At the HSE12 level, Cd2Se3Zn(010) surface (space group No. 44) (d_slab = 12.6 Å) (remark: doubtful: it includes the strain energy of another functional's geometry) shows a specific surface energy of 0.34 J m-2.